Simulation summary

| crystal | space group | method | heat of formation [eV/atom] |
|---|---|---|---|
| IrAlF6 | R-3 | vdW-DF3-opt1 | -2.55 |
| GaAl4NAs4 | Imm2 | DFT-r2SCAN | -0.58 |